Computed values

According to PBEsol, a (11-20)-oriented ZnSiO3 surface (R3m) (7.8 Å thin film) has an ionization potential of 7.08 eV.

According to r2SCAN, the (010) surface of LuO2 (C2/m) (7.1 Å film) has an ionization potential of 4.54 eV.